Computed values

1. bare amorphous Al2O3, Cl atom (in Cl3Ti; bonded to Ti; Cl-Ti 2.17 Å) of reacted TiCl4 (split into Cl3Ti (on Al and O) and Cl (on Al)), coverage 0.90 per nm²: r²SCAN ΔSCF on r²SCAN+rVV10 geometries (remark: not checked against measurements; one small patch, and a learned potential made the glass; other products may be lower) Cl 2p3/2 binding energy shift relative to Cl bonded to Ti in gas-phase TiCl4 -0.73 eV, Cl 2p3/2 BE shift, initial-state part (reference: Cl bonded to Ti in gas-phase TiCl4) 0.14 eV, screening term in ΔEB(Cl 2p3/2) relative to Ti-bound Cl in TiCl4(g) -0.87 eV
2. bare Ru(0001), Cl atom (bonded to 3 Ru of the surface) of reacted SiHCl3 (split into Cl2Si (on Ru), H (on Ru) and Cl (on Ru)), coverage 0.99 per nm²: RPBE ΔSCF on r²SCAN+rVV10 geometries (remark: not checked against measurements; other products may be lower) ΔBE(Cl 2p3/2) vs. Cl bonded to Si in SiHCl3(g) (adsorbate-free surface work function Φ added) -2.78 eV
3. SiO2 (amorphous, dried, strained and exposed Si, free OH: 1.4/nm²), Cl atom (in C3H7Cl2Si; bonded to Si; accepting an H bond from O; one of 2 alike) of reacted Si(nPr)Cl3 (split into C3H7Cl2Si (on O) and Cl (on Si)), adsorption density 0.69 nm⁻²: HSE06 ΔSCF on r²SCAN+rVV10 geometries (remark: not checked against measurements; one small patch, and a learned potential made the glass; the surface is metastable, as it has a lower form; other products may be lower) core-level Cl 2p3/2 binding-energy shift (relative to Cl bonded to Si in gaseous Si(nPr)Cl3) -0.41 eV